r2SCAN+rVV10 run on HfCdCl6 [P-31c] finished: layer electron affinity = 4.10 eV, layer thickness between outermost nuclei = 2.87 Å, layer strain when freed = 0.3 %, layer spacing in the crystal = 5.84 Å, shortest contact between layers = 3.64 Å
r2SCAN+rVV10 run on NbTe2 [R3m] finished: layer electron affinity = 5.10 eV, layer net moment = 1 μB per formula unit, layer thickness between outermost nuclei = 3.66 Å, layer strain when freed = 0.0 %, layer spacing in the crystal = 6.95 Å, shortest contact between layers = 3.95 Å
r2SCAN+U+rVV10 run on TiOI [Pmmn] finished: layer electron affinity = 4.71 eV, layer net moment = 1 μB per formula unit, layer thickness between outermost nuclei = 5.91 Å, layer strain when freed = 0.0 %, layer spacing in the crystal = 9.16 Å, shortest contact between layers = 4.20 Å
r2SCAN+rVV10 run on ThTe3 [P21/m] finished: layer electron affinity = 4.82 eV, layer thickness between outermost nuclei = 7.04 Å, layer spacing in the crystal = 10.41 Å, shortest contact between layers = 4.31 Å